amorphous InGaZnO₄ quenched at 270 K/ps, Ga atom (bonded to 4 O at 1.81 to 1.86 Å), defect-free, melt-quenched sample 6 / HSE06 on r²SCAN geometries (remark: such values missed their lab check; a learned potential made the glass) / quadrupole coupling C_Q of ⁷¹Ga 15.9 MHz